Simulation summary

- clean monoclinic ZrO2(-111) surface, surface O atom (bonded to 2 Zr, and to Si of the adsorbate; 0.1 Å above the adsorbate-free surface's top heavy atom) beside reacted SiMe2Cl2 (split into C2H6ClSi (on O and Zr) and Cl (on Zr)), coverage 0.75 per nm²: r2SCAN+rVV10 (remark: other products may be lower) shortest O–Zr bond 2.16 Å, longest O–Zr bond 2.25 Å, O–Si bond length to the adsorbate 1.63 Å